Simulation summary

Crystal; System; Method; Remark; Result
Si–C bond-breaking reaction of Si(CH2SiH3)(OH)2-CH2SiH3 (a cluster modeling SiC or SiCO) with F⁻ in water; explicit solvation by 3 further H2O, 1 mol dm⁻³ etchant, by an associative mechanism; LC-ωPBE-D3(BJ)/SMD//B3LYP-D4; "this method missed its lab check; the change with temperature is unreliable"; lg(k/s⁻¹) per bond from Eyring theory at 80 °C and c(etchant) = 1 mol/L -12.8
isolated neutral N–Ni atom pair; lowest potential curve found, separated-atom asymptote set to zero; scalar-relativistic MP2; not checked against measurements; "interatomic potential at 0.125 Å 9503.7 eV; interatomic potential at 0.15 Å 6877.9 eV; interatomic potential at 0.2 Å 3897.8 eV; interatomic potential at 0.25 Å 2401.9 eV; interatomic potential at 0.3 Å 1588.1 eV; interatomic potential at 0.35 Å 1106.1 eV"